Calculated properties

[r2SCAN+D3(BJ)-ATM] osbornite (titanium(III) nitride), +2% uniaxial strain parallel to [001]: calculated band gap E_g = 0.0 eV; vs experiment: unstrained TiN (rock-salt (B1), Fm-3m): band gap = 0 eV (a metal, no gap)
[HSE03] Cd₂Mn₂O₇ [Fd3̄m, cubic]: calculated band gap E_g = 0.0 eV
[HSE06] Al₂PAs [P4̄m2, tetragonal]: calculated band gap E_g = 2.1 eV
[HSE06@PBE] Ga6AlInP8 [Pm], +1.6% uniaxial strain along [010]: calculated band gap E_g = 2.0 eV
[HSEsol] Al₂InGaO₆ [R3, rhombohedral], constrained to the Sc₂InGaO₆ lattice: calculated band gap E_g = 3.5 eV
[PBE] Sb₃GaPAs₃ [Pmm2, orthorhombic]: calculated band gap E_g = 0.0 eV
[PBE0] ScGaN₂ [R3̄m, rhombohedral]: calculated band gap E_g = 3.4 eV
[HSE06] Pb7S4Se3 [R3m]: calculated band gap E_g = 0.7 eV